DFT results

Na5AmTaP4 [Cc] by r2SCAN -> Ta–P nearest-neighbor distance 2.38 angstrom, Na–P nearest-neighbor distance 2.85 angstrom, Am–P nearest-neighbor distance 2.90 angstrom
ordered TiFeRhIn$_{0.5}$Al$_{0.5}$ [#115] by r2SCAN -> Rh–Al nearest-neighbor distance 2.59 angstrom, Ti–Rh nearest-neighbor distance 2.59 angstrom, Ti–Fe nearest-neighbor distance 2.62 angstrom, Fe–In nearest-neighbor distance 2.69 angstrom
Ag$_{12}$TeO$_{7}$ [#148] by r2SCAN -> Te–O nearest-neighbor distance 1.95 angstrom, Ag–O nearest-neighbor distance 2.29 angstrom
BaFe$_{2}$IrO$_{6}$(O$_{2}$) [#12] by r²SCAN+U -> shortest O–O distance 1.46 angstrom, Fe–O nearest-neighbor distance 1.90 angstrom, Ir–O nearest-neighbor distance 1.92 angstrom, Ba–O nearest-neighbor distance 2.63 angstrom
C11H9Cl2NO2 [P-1] by r²SCAN+rVV10 -> C–H nearest-neighbor distance 1.08 angstrom, C–O nearest-neighbor distance 1.21 angstrom, C–N nearest-neighbor distance 1.28 angstrom, shortest C–C distance 1.38 angstrom, C–Cl nearest-neighbor distance 1.73 angstrom
NaV2AsO8 [C2/m] by r2SCAN -> V–O nearest-neighbor distance 1.60 angstrom, As–O nearest-neighbor distance 1.82 angstrom, Na–O nearest-neighbor distance 2.43 angstrom
GaSeS [P1] by r²SCAN+rVV10 -> Ga–S nearest-neighbor distance 2.20 angstrom, shortest Se–Se distance 2.39 angstrom
Ba$_{2}$O(OH)$_{2}$ [#12] by r2SCAN -> O–H nearest-neighbor distance 1.00 angstrom, Ba–O nearest-neighbor distance 2.67 angstrom
Rb$_{2}$ErInBr$_{6}$ [#14] by r²SCAN+rVV10 -> Er–Br nearest-neighbor distance 2.75 angstrom, In–Br nearest-neighbor distance 3.17 angstrom, Rb–Br nearest-neighbor distance 3.39 angstrom
ordered Ta$_{0.8}$Nb$_{0.2}$Mo [#123] by r2SCAN -> Nb–Mo nearest-neighbor distance 2.78 angstrom, Ta–Mo nearest-neighbor distance 2.78 angstrom
LaZnGa$_{3}$ [#107] by r2SCAN -> Zn–Ga nearest-neighbor distance 2.45 angstrom, La–Ga nearest-neighbor distance 3.30 angstrom
BaAlAs$_{2}$ [#71] by r²SCAN+rVV10 -> Al–As nearest-neighbor distance 2.46 angstrom, Ba–As nearest-neighbor distance 3.28 angstrom
Sc$_{5}$PtAl$_{4}$ [#123] by r2SCAN -> Sc–Pt nearest-neighbor distance 2.84 angstrom, Sc–Al nearest-neighbor distance 2.92 angstrom
NbCuGaAl [Pmmm] by r2SCAN -> Cu–Al nearest-neighbor distance 2.72 angstrom, Nb–Ga nearest-neighbor distance 2.72 angstrom
MnFe$_{3}$Rh$_{12}$ [#123] by r2SCAN -> Fe–Rh nearest-neighbor distance 2.66 angstrom, shortest Rh–Rh distance 2.66 angstrom, Mn–Rh nearest-neighbor distance 2.68 angstrom
LiLaMg$_{2}$Ge$_{2}$ [#164] by r2SCAN -> Mg–Ge nearest-neighbor distance 2.71 angstrom, Li–Mg nearest-neighbor distance 2.83 angstrom, La–Ge nearest-neighbor distance 3.20 angstrom
Ho$_{2}$Ti$_{3}$Si$_{4}$ [#92] by r2SCAN -> shortest Si–Si distance 2.49 angstrom, Ti–Si nearest-neighbor distance 2.55 angstrom, Ho–Si nearest-neighbor distance 2.82 angstrom
CaCuGa$_{2}$ [#166] by r2SCAN -> Cu–Ga nearest-neighbor distance 2.48 angstrom, Ca–Ga nearest-neighbor distance 3.13 angstrom
Ba$_{3}$MgGe$_{2}$ [#72] by r2SCAN -> Mg–Ge nearest-neighbor distance 2.91 angstrom, Ba–Ge nearest-neighbor distance 3.29 angstrom
PbPtI6 [C2/m] by r²SCAN+rVV10 -> Pt–I nearest-neighbor distance 2.70 angstrom, Pb–I nearest-neighbor distance 3.22 angstrom
Ni2CoTi3(PO4)6 [P1] by r²SCAN+U -> P–O nearest-neighbor distance 1.48 angstrom, Ti–O nearest-neighbor distance 1.86 angstrom, Co–O nearest-neighbor distance 1.98 angstrom, Ni–O nearest-neighbor distance 2.08 angstrom
Mn3CrO8 [P63mc] by r²SCAN+U -> Cr–O nearest-neighbor distance 1.88 angstrom, Mn–O nearest-neighbor distance 1.89 angstrom
CaPd$_{6}$Ge$_{4}$ [#187] by r2SCAN -> Pd–Ge nearest-neighbor distance 2.48 angstrom, Ca–Ge nearest-neighbor distance 3.09 angstrom
Hf$_{4}$VIr$_{3}$ [#139] by r2SCAN -> Hf–Ir nearest-neighbor distance 2.81 angstrom, Hf–V nearest-neighbor distance 2.82 angstrom